Computed values

Experiment gives AlN (P63mc) an exciton binding energy of 55 meV (wurtzite).
Q: What does the Bethe-Salpeter equation (on r²SCAN's bands) give for wurtzite AlN?
A: The first bright exciton's total oscillator strength is 0.85 per nm³, the oscillator strength of the first bright exciton along its strongest polarization direction is 2.6 per nm³, the lowest singlet exciton binding energy from the Bethe–Salpeter equation is 0.220 eV, the splitting between the lowest singlet and the lowest bright exciton is 0.000 meV and the energy of the first non-dark singlet exciton relative to the lowest singlet is 0.000 meV.

Task: estimate the r2SCAN result for CsPdH3 [P63/mmc].
Answer: enthalpy of formation -0.2 eV/atom